Crystal, Symmetry, Case, Method, Remark, Result
product complex of the gas-phase oxygen transfer Mo(CH2CHCHCH2)2 + N2O → MoO(CH2CHCHCH2)2 + N2, -, total spin 1, PW6B95-D3(BJ)//ωB97X-D3(BJ), not checked against measurements, 298 K enthalpy referenced to the isolated reactants -274.7 kJ mol⁻¹
zirconium trialuminide, "I4/mmm, tetragonal", "suspended (001)-oriented film, 5.38 nm in thickness,, D0₂₃, 37 layers, double-sided Al termination with the cleavage plane 2.14 Å above the next Al/Zr layer, 300 K, conduction along [110]", PBEsol + non-self-consistent spin-orbit coupling on rescaled r²SCAN geometries, not checked against measurements, G_ball/W 29.9 G₀/nm; ballistic Landauer conductance per cross-sectional area G/A 0.432 ×10¹⁵ S/m²; ballistic conductance per unit area relative to bulk 0.995; σ/σ_bulk in the constant relaxation time approximation with τ = τ_bulk 0.931
rhombohedral LaAlO3, R-3c, Mo on Al's site, HSE, -, "ZPL (e⁻ capture at q = +2) 2.81 eV; E_rel (e⁻ capture at q = +2) 1.00 eV; average vibrational quantum for electron capture by a centre of charge +2 90 meV; S (Huang–Rhys, lower bound) for e⁻ capture at q = +2 11.1; classical activation energy for non-radiative electron capture by a centre of charge +2 0.81 eV; peak photon energy emitted if electron capture by the +2 charge state is radiative 1.80 eV"
"HfO2:(Sc,W) in the polar Pca2₁ phase, on 12.5% and 6.25% of cation sites respectively", -, "fully relaxed (zero stress), one Hf26Sc4W2O64 SQS realization, single ferroelectric domain, Voigt axes 1 ∥ long lattice vector and 3 ∥ P counted from fluorite", r²SCAN+rVV10, -, "frozen-ion piezoelectric stress coefficient e33 0.61 C/m2; piezoelectric tensor component e33, internal-displacement contribution -2.20 C/m2; clamped-ion elastic constant C33 455 GPa"
aluminium nitride, "F-43m, cubic", "stretched along [111], otherwise unconstrained", GGA-PBEsol, -, true stress σ at a tensile strain of 15% 41.6 GPa; true stress σ at a tensile strain of 16.2% 41.2 GPa; true stress σ at a tensile strain of 17.5% 40.0 GPa
the reaction HI* → H* + I* on Ru(0001) precovered with 0.6 cymene per nm², -, "1.59 nm² cell, cymene: p-cymene", optB88-vdW//rev-vdW-DF2, "the same calculation in rev-vdW-DF2 missed its lab check on clean surfaces' barriers; the path may rise further; only an estimate, as no saddle converged", reverse activation energy relative to the separately adsorbed products 2.32 eV
amorphous In-Ga-Zn oxide (In:Ga:Zn = 5:1:3), -, "In atom (bonded to 5 O at 2.04 to 2.29 Å), defect-free, quenched sample 5", LAK on r²SCAN geometries, "such values missed their lab check, which had only other elements; a learned potential made the glass", ¹¹⁵In NQCC (C_Q) -252 MHz
arsenic vacancy near the interface of (110)-oriented GaAs with HfO2, -, "d = 3.1 Å from interface 1 on the GaAs side, upper GaAs (110) face contacting HfO2, 4×Ga coordination", TASK, one site in one model; the defect moves or rebonds away from this site; the same calculation in HSE06 missed its lab check, effective U for charge state 0 -0.41 eV; effective U for charge state -1 1.13 eV
amorphous 3:2:1 indium-gallium-zinc oxide, -, "Ga atom (bonded to 5 O; 3.08 Å from the defect) at interstitial H (charge +1; as a hydroxyl; nearest metals Ga at 2.4 Å, Zn at 2.5 Å, Ga at 2.8 Å, Zn at 2.9 Å and Ga at 3.1 Å)", r²SCAN, such values missed their lab check; a learned potential made the glass, C_Q(⁷¹Ga) 5.6 MHz; EFG asymmetry parameter η 0.71
the reactant complex of the gas-phase abstraction TiCl4 + GeH3 → TiCl3 + GeH3Cl, -, doublet, ωB97M-V//ωB97X-D3(BJ), not checked against measurements, 298 K enthalpy referenced to the isolated reactants -4.0 kJ mol⁻¹
ligand redistribution ScH2Br(g) + AlH3(g) → ScH3(g) + AlH2Br(g), -, -, collision-limit rate theory on PBE0-D3(BJ)//ωB97X-D3(BJ), "not checked against measurements; no saddle was found, and the real rate may be far lower; the pair may be trapped as a complex", base-10 logarithm of an upper limit to the limiting high-pressure rate constant k_∞ in cm³ molecule⁻¹ s⁻¹ at 100 °C -19.4; base-10 logarithm of an upper limit to the limiting high-pressure rate constant k_∞ in cm³ molecule⁻¹ s⁻¹ at 200 °C -17.2; base-10 logarithm of an upper limit to the limiting high-pressure rate constant k_∞ in cm³ molecule⁻¹ s⁻¹ at 300 °C -15.8; base-10 logarithm of an upper limit to the limiting high-pressure rate constant k_∞ in cm³ molecule⁻¹ s⁻¹ at 400 °C -14.8
monoclinic ZrO2, P21/c, "Y on Zr's site, charge 0, spin 1/2, about C1 symmetry, nucleus: O with 3 Zr at 2.05 to 2.16 Å, 2.7 Å from the atom with the most spin", HSE, "a lower, rearranged state exists", p-orbital spin population in the atom's PAW sphere 0.022 electrons